Calculations on Ba2YSe3 in C2/m (at 600 K) with r2SCAN+rVV10 yield a phonon frequency at which cumulative κ<sub>lat</sub> reaches 50% of the total of 46 cm⁻¹ and a phonon frequency at which cumulative κ<sub>lat</sub> reaches 90% of the total of 88 cm⁻¹.